Calculated properties

formula & space group & system & method & remark & result \\
\hline
OH/H-terminated Si(100)-(2×1) (one of each per dimer, all OH on the same side of the dimer row) & - & F atom (bonded to Si of the surface; one of 2 alike) of reacted F2 (split into 2 × F (on Si)), adsorbed at a surface density of 0.85 × 10¹⁴ per cm² & r²SCAN+rVV10 & other products may be lower & fluorine–silicon bond distance to the surface 1.60 angstrom; z − z(top heavy atom of the adsorbate-free surface) 0.1 angstrom \\
bare (010) surface of NiSi (space group Pnma, b < a and b < c) & - & F atom (bonded to Si of the surface; one of 3 alike) of reacted ClF3 (split into Cl (on Si) and 3 × F (on Si)), adsorbed at a surface density of 0.89 × 10¹⁴ per cm² & r²SCAN+rVV10 & the thin slab distorts; the surface is metastable, as it has a lower form; other products may be lower & fluorine–silicon bond distance to the surface 1.60 angstrom; z − z(top heavy atom of the adsorbate-free surface) 1.6 angstrom \\
4H-SiC & P63mc & F on C's site next to Ga on Si's site, 4H polytype, charge 0, Cs symmetry & HSE06 at r²SCAN's lattice & - & F–Si bond length at the defect 1.649 angstrom \\
quartz (silica) & P3221 & F_i defect, C1 geometry, q = -1 & DFT (r2SCAN) & - & F–Si bond length at the defect 1.714 angstrom; net μ_spin 0 Bohr magnetons \\